Calculated properties

r²SCAN+rVV10 gives Na₂LaInCl₆ (sodium lanthanum indium chloride) (R3) an electron effective mass mn* (density of states) of 33 m_0, an effective density of states in the conduction band at 300 K of 4.9e+21 cm⁻³, an energy difference between the first and second conduction bands of 0.01 eV, a mh of 6.4 m_0, a valence-band density-of-states effective mass of 7.7 m_0 and a Nv at 300 K of 5.4e+20 cm⁻³.
DFT-r2SCAN predicts that CaMg2In9 (P4/mmm) has an intensity reflection coefficient at 450 nm of 84 %, an intensity reflection coefficient at 550 nm of 86 %, an intensity reflection coefficient at 633 nm of 88 % and an intensity reflection coefficient at 650 nm of 88 %.
DFT-r2SCAN predicts that intermetallic MgAg₈In₂ (C2/m) has a magnitude of the In quadrupole coupling constant of 54.0 MHz and an In NQR frequency ν_NQR (highest line) of 8.99 MHz.
DFT-r2SCAN predicts that intermetallic Sc₄Rh₂Cu (R3̄m) has an Im ε_inter at ħω = 0.5 eV of 38, an Im ε_inter at ħω = 0.75 eV of 34, an Im ε_inter at ħω = 1 eV of 24, an Im ε_inter at ħω = 1.25 eV of 25, an Im ε_inter at ħω = 1.5 eV of 21 and an Im ε_inter at ħω = 2 eV of 12.
r²SCAN+rVV10 predicts that Tl3PaPu2S6 (C2/m) has a size of the spin moment per protactinium atom with spin-orbit interaction included of 0.84 μB and a size of the spin moment per plutonium atom with spin-orbit interaction included of 4.74 μB.
r²SCAN+rVV10 gives C₂H₁₀As₂N₂O₄ (C2/c) an electron effective mass at 5° from the normal to the bc plane of 0.91 m_0, a me*[010] of 1.6 m_0 and an effective electron mass at 5° to the c direction of 5.0 m_0.
DFT-r2SCAN predicts that NaCuZrSe₃ (sodium copper zirconium selenide) (Pnma) has an electric field gradient Vzz at Na of 0.45 ×10²¹ V/m², a (Vxx − Vyy)/Vzz at the Na site of 0.01, a magnitude of the Na quadrupole coupling constant of 1.13 MHz, a Na NQR frequency ν_NQR (highest line) of 0.564 MHz, an electric field gradient Vzz at Cu of 2.03 ×10²¹ V/m² and a (Vxx − Vyy)/Vzz at the Cu site of 0.20.
DFT-r2SCAN gives Cs₂Rb₂V₂O₇ (cesium rubidium vanadium oxide) (C2/m) an atomic volume of 20 A^3/atom.
DFT-r2SCAN predicts that In₂CrS₄ (indium chromium sulfide) (Imma) has a magnetic moment of 0.0 Bohr magnetons per atom.
DFT-r2SCAN predicts that Rb₃IrO₄ (rubidium iridium oxide) (I4/mmm) has a size of the spin moment per iridium atom with spin-orbit interaction included of 0.62 μB and a size of the spin moment per oxygen atom with spin-orbit interaction included of 0.21 μB.
DFT-r2SCAN gives Sr₂ScTaS₆ (strontium scandium tantalum sulfide) (P2₁/c) an electron effective mass mn* (density of states) of 1.8 m_0, an effective density of states in the conduction band at 300 K of 6.3e+19 cm⁻³, an energy difference between the first and second conduction bands of 0.00 eV, a mh of 0.68 m_0, a valence-band density-of-states effective mass of 0.87 m_0 and a Nv at 300 K of 2e+19 cm⁻³.
DFT-r2SCAN gives Fe2TiIn (P4/mmm) an intensity reflection coefficient at 450 nm of 46 %, an intensity reflection coefficient at 550 nm of 50 %, an intensity reflection coefficient at 633 nm of 56 % and an intensity reflection coefficient at 650 nm of 57 %.
DFT-r2SCAN gives intermetallic ZrVIr (Amm2) a N_4d(EF) of Zr in states/(eV·Zr atom) of 0.47, a N_3d(EF) of V in states/(eV·V atom) of 0.78 and a N_5d(EF) of Ir in states/(eV·Ir atom) of 0.32.
DFT-r2SCAN predicts that intermetallic ScMg₂ (P6/mmm) has an intensity reflection coefficient at 450 nm of 47 %, an intensity reflection coefficient at 550 nm of 65 %, an intensity reflection coefficient at 633 nm of 66 % and an intensity reflection coefficient at 650 nm of 66 %.
r²SCAN+U predicts that Ag2MnF5 (C2/c) has a shear modulus G of 15.9 GPa, a Young's modulus of 43.6 GPa, a Poisson's ratio of 0.38, a crystallographic density Dx of 5.47 g cm⁻³, a bulk modulus B of 55.4 GPa and a universal anisotropy index A^U of 2.0.
DFT-r2SCAN predicts that intermetallic PaCu₅ (F4̄3m) has a NN Cu–Cu separation of 2.44 Å and a minimum Pa–Cu interatomic distance of 2.90 Å.
DFT-r2SCAN gives intermetallic CaRhPd₂Ga₄ (R3̄m) a plasma energy of 4.92 eV, a root-mean-square Fermi velocity of 6.09 ×10⁵ m/s, a bulk resistivity × electron mean free path of 13.5 ×10⁻¹⁶ Ω m², a min. plasma freq. of 3.03 eV, a maximum Drude plasma frequency of 5.63 eV and a resistivity–mean free path product along the best axis of 10.8 ×10⁻¹⁶ Ω m².
r²SCAN+U predicts that Ba₃Mn₂WO₉ (barium manganese tungsten oxide) (P3̄m1) has a mean atoms-in-molecules (AIM) charge on Ba of 1.59 e, a mean atoms-in-molecules (AIM) charge on Mn of 1.79 e, a mean atoms-in-molecules (AIM) charge on W of 3.14 e and a mean atoms-in-molecules (AIM) charge on O of -1.28 e.
DFT-r2SCAN gives YAg4Zn2 (I4/mmm) a shear modulus G of 21.9 GPa, a Young's modulus of 61.1 GPa, a Poisson's ratio of 0.39, a crystallographic density Dx of 8.55 g cm⁻³, a bulk modulus B of 95.4 GPa and a universal anisotropy index A^U of 2.0.
DFT-r2SCAN gives ScHfSe₃ (scandium hafnium selenide) (C2/m) an Im ε_inter at ħω = 0.5 eV of 4.9, an Im ε_inter at ħω = 0.75 eV of 2.1, an Im ε_inter at ħω = 1 eV of 2.5, an Im ε_inter at ħω = 1.25 eV of 3.6, an Im ε_inter at ħω = 1.5 eV of 3.9 and an Im ε_inter at ħω = 2 eV of 1.8.
DFT-r2SCAN predicts that intermetallic FeCuAl₂ (P4/mmm) has an absorption cross section per particle volume (C_abs/V) for a small sphere immersed in water, 400 to 700 nm of 16 μm²/μm³ and an absorption cross section per particle volume (C_abs/V) for a small sphere immersed in water, 700 to 1350 nm of 6.6 μm²/μm³.
r²SCAN+SOC gives Rb2BeHfSe4 (Fddd) a valence-band spin-splitting energy of 0.00 meV, a spin-splitting coefficient αVB of 0.00 eV Å, a spin splitting of the conduction band of 0.00 meV and a conduction band spin splitting parameter αc of 0.00 eV Å.
r²SCAN+rVV10 gives Rb₂Sb₄S₇ (P2₁/c) an electron band mass of 0.36 m_0.
DFT-r2SCAN predicts that Sr₃ZnRu₂O₉ (strontium zinc ruthenium oxide) (P3̄m1) has a minimum Ru–O interatomic distance of 1.89 Å, a minimum Zn–O interatomic distance of 2.04 Å and a minimum Sr–O interatomic distance of 2.77 Å.